1. InGaZnO4 (amorphous, low density, 5.53 g/cm³), O atom (neighbours Ga at 1.84 Å (which has 4 O), Zn at 1.89 Å (4 O), Zn at 1.95 Å (4 O)), defect-free, quenched sample 8, 1 eV broadening, energy scale calibrated to ZnO's measured peak: r²SCAN with half a core hole (remark: such values missed their lab check; a learned potential made the glass) O K-edge XANES onset energy at σ = 0.25 Mb 532.23 eV, normalized first moment of the O K-edge XAS spectrum over 528–548 eV 538.84 eV, E_peak of the O K-edge absorption (single peak) 535.7 eV
2. amorphous In-Ga oxide (In:Ga = 1:5), O atom (neighbours Ga at 1.80 Å (which has 4 O), Ga at 1.83 Å (4 O), Ga at 2.00 Å (5 O)), defect-free, quenched sample 7, 1 eV broadening, energy scale calibrated to ZnO's measured peak: r²SCAN with half a core hole (remark: such values missed their lab check; a learned potential made the glass) O K-edge XANES onset energy at σ = 0.25 Mb 533.01 eV, normalized first moment of the O K-edge XAS spectrum over 528–548 eV 539.59 eV, X-ray absorption peak energy Ep (O K edge, 1st of 2 peaks) 536.1 eV, O K-edge XAS peak position (peak 2 of 2) 539.3 eV
3. amorphous gallium zinc oxide with an atomic Ga:Zn ratio of 1:2, O atom (of a hydroxyl; neighbours Zn at 1.96 Å (which has 4 O), Zn at 2.02 Å (4 O), Zn at 2.27 Å (4 O); H at 0.990 Å; 0.99 Å from the defect) at interstitial H (charge +1; as a hydroxyl; nearest metals Zn at 2.3 Å, Zn at 2.5 Å, Ga at 2.6 Å, Zn at 2.8 Å and Ga at 2.9 Å), 1 eV broadening, energy scale calibrated to ZnO's measured peak: r²SCAN with a full core hole (remark: such values missed their lab check; a learned potential made the glass; includes a lasting rearrangement of the glass) O K-edge XANES onset energy at σ = 0.25 Mb 533.54 eV, normalized first moment of the O K-edge XAS spectrum over 528–548 eV 539.42 eV, E_peak of the O K-edge absorption (single peak) 539.3 eV
4. amorphous In-Ga-Zn-O (In:Ga:Zn = 3:1:1), O atom (neighbours In at 2.09 Å (which has 5 O), In at 2.14 Å (6 O), In at 2.18 Å (6 O), In at 2.31 Å (6 O)), defect-free, quenched sample 7, 1 eV broadening, energy scale calibrated to ZnO's measured peak: LAK with a full core hole on r²SCAN geometries (remark: such values missed their lab check; a learned potential made the glass) O K-edge XANES onset energy at σ = 0.25 Mb 531.84 eV, normalized first moment of the O K-edge XAS spectrum over 528–548 eV 538.14 eV, X-ray absorption peak energy Ep (O K edge, 1st of 2 peaks) 534.1 eV, O K-edge XAS peak position (peak 2 of 2) 538.8 eV
5. amorphous gallium zinc oxide with an atomic Ga:Zn ratio of 2:1, O atom (of a hydroxyl; neighbours Ga at 1.87 Å (which has 5 O), Ga at 1.98 Å (5 O); H at 0.980 Å; 0.98 Å from the defect) at interstitial H (charge +1; as a hydroxyl; nearest metals Ga at 2.4 Å, Zn at 2.5 Å, Ga at 2.6 Å, Ga at 3.0 Å and Ga at 3.1 Å), 1 eV broadening, energy scale calibrated to ZnO's measured peak: r²SCAN with half a core hole (remark: such values missed their lab check; a learned potential made the glass) O K-edge XANES onset energy at σ = 0.25 Mb 534.19 eV, normalized first moment of the O K-edge XAS spectrum over 528–548 eV 540.87 eV, X-ray absorption peak energy Ep (O K edge, 1st of 3 peaks) 536.0 eV, O K-edge XAS peak position (peak 2 of 3) 541.0 eV, energy position of peak 3 of 3 in the O K-edge absorption spectrum 545.3 eV
6. amorphous In-Ga-Zn-O (In:Ga:Zn = 2:3:1), O atom (neighbours In at 2.08 Å (which has 5 O), In at 2.08 Å (6 O), Zn at 2.15 Å (5 O), In at 2.50 Å (5 O); 3.76 Å from the defect) at an O vacancy (charge 0; the missing O was bonded to 3 In and 1 Ga; nearest metals In at 1.7 Å, In at 2.3 Å, Ga at 2.5 Å, Ga at 2.8 Å and In at 2.8 Å), 1 eV broadening, energy scale calibrated to ZnO's measured peak: LAK with a full core hole on r²SCAN geometries (remark: such values missed their lab check; a learned potential made the glass) O K-edge XANES onset energy at σ = 0.25 Mb 530.67 eV, normalized first moment of the O K-edge XAS spectrum over 528–548 eV 538.13 eV, X-ray absorption peak energy Ep (O K edge, 1st of 2 peaks) 533.8 eV, O K-edge XAS peak position (peak 2 of 2) 538.9 eV
7. amorphous In-Ga-Zn-O (In:Ga:Zn = 2:1:3), O atom (neighbours Zn at 2.06 Å (which has 6 O), In at 2.10 Å (5 O), Zn at 2.11 Å (5 O), In at 2.37 Å (6 O)), defect-free, quenched sample 2, 1 eV broadening, energy scale calibrated to ZnO's measured peak: r²SCAN with half a core hole (remark: such values missed their lab check; a learned potential made the glass) O K-edge XANES onset energy at σ = 0.25 Mb 530.88 eV, normalized first moment of the O K-edge XAS spectrum over 528–548 eV 538.30 eV, X-ray absorption peak energy Ep (O K edge, 1st of 2 peaks) 536.8 eV, O K-edge XAS peak position (peak 2 of 2) 540.2 eV
8. amorphous gallium zinc oxide with an atomic Ga:Zn ratio of 1:1, O atom (neighbours Zn at 1.86 Å (which has 5 O), Ga at 1.88 Å (5 O), Zn at 1.94 Å (5 O)), defect-free, quenched sample 8, 1 eV broadening, energy scale calibrated to ZnO's measured peak: r²SCAN with a full core hole (remark: such values missed their lab check; a learned potential made the glass) O K-edge XANES onset energy at σ = 0.25 Mb 532.14 eV, normalized first moment of the O K-edge XAS spectrum over 528–548 eV 538.86 eV, X-ray absorption peak energy Ep (O K edge, 1st of 2 peaks) 534.9 eV, O K-edge XAS peak position (peak 2 of 2) 546.5 eV
9. amorphous In-Ga-Zn-O (In:Ga:Zn = 1:3:2), O atom (neighbours Ga at 1.92 Å (which has 4 O), Ga at 1.99 Å (4 O), Ga at 2.07 Å (5 O), Zn at 2.16 Å (4 O)), defect-free, quenched sample 5, 1 eV broadening, energy scale calibrated to ZnO's measured peak: LAK with a full core hole on r²SCAN geometries (remark: such values missed their lab check; a learned potential made the glass) O K-edge XANES onset energy at σ = 0.25 Mb 532.82 eV, normalized first moment of the O K-edge XAS spectrum over 528–548 eV 538.40 eV, X-ray absorption peak energy Ep (O K edge, 1st of 2 peaks) 534.5 eV, O K-edge XAS peak position (peak 2 of 2) 537.3 eV
10. amorphous In-Ga-Zn-O (In:Ga:Zn = 1:3:6), O atom (neighbours Zn at 1.98 Å (which has 4 O), Zn at 2.03 Å (5 O), Zn at 2.05 Å (4 O), In at 2.18 Å (5 O)), defect-free, quenched sample 8, 1 eV broadening, energy scale calibrated to ZnO's measured peak: LAK with a full core hole on r²SCAN geometries (remark: such values missed their lab check; a learned potential made the glass) O K-edge XANES onset energy at σ = 0.25 Mb 531.73 eV, normalized first moment of the O K-edge XAS spectrum over 528–548 eV 538.37 eV, X-ray absorption peak energy Ep (O K edge, 1st of 2 peaks) 533.9 eV, O K-edge XAS peak position (peak 2 of 2) 539.1 eV
11. amorphous gallium zinc oxide with an atomic Ga:Zn ratio of 5:1, O atom (neighbours Ga at 1.95 Å (which has 5 O), Ga at 1.97 Å (5 O), Ga at 2.09 Å (5 O), Zn at 2.21 Å (5 O)), defect-free, quenched sample 1, 1 eV broadening, energy scale calibrated to ZnO's measured peak: LAK with a full core hole on r²SCAN geometries (remark: such values missed their lab check; a learned potential made the glass) O K-edge XANES onset energy at σ = 0.25 Mb 532.44 eV, normalized first moment of the O K-edge XAS spectrum over 528–548 eV 538.77 eV, X-ray absorption peak energy Ep (O K edge, 1st of 3 peaks) 533.7 eV, O K-edge XAS peak position (peak 2 of 3) 540.2 eV, energy position of peak 3 of 3 in the O K-edge absorption spectrum 542.3 eV
12. amorphous indium zinc oxide with an atomic In:Zn ratio of 1:3, O atom (of a hydroxyl; neighbours Zn at 2.09 Å (which has 4 O), In at 2.19 Å (6 O), In at 2.34 Å (6 O); H at 0.986 Å; 0.99 Å from the defect) at interstitial H (charge +1; as a hydroxyl; nearest metals Zn at 2.4 Å, Zn at 2.4 Å, Zn at 2.6 Å, In at 2.6 Å and In at 2.9 Å), 1 eV broadening, energy scale calibrated to ZnO's measured peak: r²SCAN with a full core hole (remark: such values missed their lab check; a learned potential made the glass) O K-edge XANES onset energy at σ = 0.25 Mb 533.53 eV, normalized first moment of the O K-edge XAS spectrum over 528–548 eV 539.24 eV, X-ray absorption peak energy Ep (O K edge, 1st of 2 peaks) 535.7 eV, O K-edge XAS peak position (peak 2 of 2) 539.0 eV